First-principles data

## monoclinic Sn2GeSi2C [Cm]
r²SCAN results
mean shortest distance from Ge to any other atom: 2.383 Å
mean shortest distance from Sn to any other atom: 2.226 Å